Simulation summary

formula	symmetry	theory	result
Nb2WMo8	C2/m	r2SCAN meta-GGA	Vzz at the Nb nucleus 1.80 ×10²¹ V/m²; EFG asymmetry (Nb) 0.36; absolute value of eQV_zz/h at the niobium nucleus 13.9 MHz; highest ν_NQR(Nb) 2.29 MHz; Vzz at the W nucleus 1.70 ×10²¹ V/m²; EFG asymmetry (W) 0.59
LaBiSe3	Pnma, no. 62	r2SCAN meta-GGA	Eg (r2SCAN, no SOC) 1.45 eV